r2SCAN+rVV10 predicts that trigonal HgGa2Si6Se2 [P-3m1] has a volume of 23.0 Å³/atom.